Crystal, System, Functional, Remark, ¹⁷O quadrupole coupling constant (C_Q) [MHz]
amorphous InGaZnO4 of low density (5.53 g/cm³), "O atom (bonded to 1 In, 1 Ga and 1 Zn; 2.89 Å from the defect) at interstitial H (charge -1; as H on metal; nearest metals Zn at 1.7 Å, In at 1.9 Å, Ga at 3.1 Å, Ga at 3.4 Å and Zn at 3.4 Å)", LAK on r2SCAN geometries, such values missed their lab check; a learned potential made the glass; usually not the lowest form at this charge, 4.65